## beta-Ga2O3 in C2/m, Pd on Ga's site, octahedral Ga site, charge +1, no free-carrier scattering, 1e20 defects/cm³
PBEsol (partly with r2SCAN force constants) + T-matrix and Boltzmann transport results
remark: the same calculation in r2SCAN missed its lab check on dopants that give free carriers; the defect's scattering is probably a little low
mode-averaged phonon-defect scattering rate at ν = 1.5 THz: 0.92 ns⁻¹
mode-averaged phonon-defect scattering rate at ν = 2 THz: 3.6 ns⁻¹
mode-averaged phonon-defect scattering rate at ν = 3 THz: 12 ns⁻¹
mode-averaged phonon-defect scattering rate at ν = 4 THz: 29 ns⁻¹
mode-averaged phonon-defect scattering rate at ν = 6 THz: 42 ns⁻¹

## low quartz (SiO₂), Hf–Zr complex (Hf_Si–Zr_Si), charge -1, spin 1/2, about C1 symmetry, nucleus: O with 1 Si at 1.59 Å and 1 Zr at 1.97 Å, 1.97 Å from the atom with the most spin
HSE06 results
remark: a lower, rearranged state exists
¹⁷O isotropic hyperfine coupling constant: -9.55 MHz
¹⁷O dipolar hyperfine coupling T (A∥ = a_iso + 2T): -2.03 MHz
¹⁷O NQCC: -2.66 MHz
EFG asymmetry parameter η: 0.28
atomic spin population (Voronoi partitioning): 0.020 electrons
PAW-sphere s spin population of the atom: 0.001 electrons

## the transition state of the gas-phase ligand exchange NbCp(CO)4 + Al(CH3)3 → Nb(CH3)(CO)4 + Al(CH3)2Cp, singlet path
ωB97X-D3(BJ) results
forming Al–C bond length: 2.29 Å
Mayer bond order (MBO) of the Al–C bond being formed: 1.93

## H/Ge(111) at a coverage of one H on every top-layer Ge atom, etch step (*Ge)SiH3 + HF(g) + H2O(g) → *GeH + H2O(g) + SiH3F(g) (HF breaking the last Si-Ge back bond, with H2O as the proton's relay), 1.25 nm² surface cell
HSE06-D3(BJ)//r2SCAN+rVV10 with a ωB97M-V cluster correction results
remark: not checked against measurements
total adsorption energy of the two co-adsorbed reactants (negative for exothermic adsorption): -0.65 eV
overall reaction energy (isolated reactants to isolated products): -0.81 eV
reaction energy from separated reactants to adsorbed products: -1.28 eV
ΔE_des for removal of both gas-phase products: 0.47 eV

## GaP (F-43m) with Se on 6.25% of the P sites (1.5×10²¹ cm⁻³), periodic array of neutral dopants, at the undoped r2SCAN lattice, no spin-orbit coupling
LAK on r2SCAN geometries results
remark: the same calculation in HSE06 missed its lab check
computed shift in bandgap energy from the undoped to the doped crystal (host-like band edges): 0.001 eV

## amorphous Ga-Zn-O with Ga:Zn = 1:1, O atom (of a hydroxyl; neighbours Zn at 1.92 Å (which has 4 O), Zn at 2.11 Å (4 O), Zn at 2.21 Å (4 O); H at 0.976 Å; 0.98 Å from the defect) at interstitial H (charge +1; as a hydroxyl; nearest metals Zn at 2.4 Å, Zn at 2.4 Å, Zn at 2.4 Å, Zn at 2.7 Å and Ga at 2.7 Å)
r2SCAN results
remark: not checked against measurements; a learned potential made the glass; without the cell's charged background, about 0.2 eV higher per unit of positive charge; with the core hole its sign may differ
O 1s XPS binding energy shift (initial-state approximation) referenced to the mean of all O sites in the defect-free film: 1.06 eV
initial-state ΔBE(O 1s) vs. the same atom without the defect: 1.31 eV

## C₂H₄ on bare beta-Si₃N₄(0001), non-dissociative adsorption, θ = 0.67 nm⁻²
ωB97M-V//r2SCAN+rVV10 results
remark: not checked against measurements; the surface is metastable, as it has a lower form
adsorption energy E_ads (negative = exothermic): -2.72 eV

## clean Ru(0001), band of the antisymmetric deformation of CH3 bonded to C (2 modes per cell) at the reacting site before the step Et* + H* → C2H6 (earlier: C2H6 dissociates at a bond to H), cell area 1.0 nm²
r2SCAN+rVV10 results
remark: not checked against measurements
IR intensity per cell with the field normal to the surface: 0.6 km/mol

## ZnO (P63mc) with Bi on 6.25% of the Zn sites (2.6×10²¹ cm⁻³), periodic array of neutral dopants, at the undoped r2SCAN lattice, no spin-orbit coupling
r2SCAN results
remark: the same calculation in HSE06 missed its lab check
free-carrier optical mass for light polarised along c (rigid-band host, equal electron concentration): 0.570 m₀
optical effective mass normal to c of the undoped host at the same electron density in the rigid-band approximation: 0.592 m₀

## Pca2₁ HfO₂ with 12.5% Y on cation sites, compensated by vacancies on 3.12% of O sites, (111) film, -2% biaxial strain, Hf₂₈Y₄O₆₂ SQS cell, homogeneous polarization switching via the tetragonal phase
HSE06 on r2SCAN+rVV10 geometries results
remark: not checked against measurements; the tetragonal structure is distorted; the reversed state isn't stable
energy barrier to the tetragonal phase: 39.5 meV per formula unit

## polar Pca2_1 Hf₀.₅Zr₀.₅O₂(111) slab between the (0001) faces of two rhenium electrodes shorted together, 6 cation monolayers, chemically ordered, hcp Re epitaxially strained to the ferroelectric, atomically sharp interfaces, monodomain, P referenced to the Fm-3m fluorite phase
LDA on r2SCAN+rVV10 geometries results
remark: the same calculation in HSE06 missed its lab check
electron Schottky barrier height with polarization pointing away from the interface: 1.35 eV
n-type Schottky barrier with polarisation pointing towards the interface: 1.49 eV
Schottky barrier for holes Φ_Bp (P away from the contact): 2.62 eV
hole barrier height for polarization directed toward the interface: 2.48 eV

## the reaction CC(O)CHC(CF2)O* → CC(O)CHC(CF)O* + F* on Al/Cu-terminated η2-CuAl(001) (axes b < c < a)
harmonic transition-state theory on r2SCAN+rVV10//rev-vdW-DF2 results
remark: the same calculation in rev-vdW-DF2 missed its lab check on barriers; the surface itself rearranges
lg(k_fwd/s⁻¹) at 200 °C: 11.5
lg(k_fwd/s⁻¹) at 300 °C: 11.7
lg(k_fwd/s⁻¹) at 400 °C: 11.9
base-10 logarithm of the per-site reverse rate constant in s⁻¹ at 300 °C and unit coverages: -3.8

## cubic ZnS, S on the Zn site (S_Zn), μ_tot(q = +1) = 1 μB, μ_tot(q = 0) = 0 μB
HSE06 results
remark: such energies were too low in their lab check
E_em for electron capture at q = +1 (vertical, if radiative): 2.08 eV
vertical optical transition energy for electron ionization at q = 0: 3.20 eV
vertical emission energy for radiative hole capture at charge state 0: 0.18 eV
Franck-Condon photoionization energy for hole release from charge +1: 1.30 eV

## GaN, interstitial Ru atom (Ruᵢ), charge +1, spin 1/2, about Cs symmetry, nucleus: Ga with 4 N at 1.84 to 2.14 Å and 1 Ru at 2.28 Å, 2.28 Å from the atom with the most spin, mean of 2 alike
r2SCAN on HSE06 geometries results
remark: this charge is never the stable one
C_Q(⁶⁹Ga): -68.5 MHz
atomic spin population (Voronoi partitioning): 0.002 electrons

## a Ga dangling bond (backed by three N) with added Cl near the interface of SiO2 on GaN(1-100), 0.6 Å into the GaN from interface 1
TASK results
remark: one site in one model; shallow levels aren't counted; a lower structure may be missing
stable charge state across the GaN band gap: 0.00 e

## polar orthorhombic (Pca21) ZrO2 with Mg on 6.25% of the cation sites and Nb on 12.5% of the cation sites, stress-free, one quasi-random Zr26Nb4Mg2O64 cell, single domain, axis 1 the long one and 3 along the polarization as counted from fluorite
PBEsol results
remark: not checked against measurements
C44: 74 GPa
C55: 74 GPa
C66: 110 GPa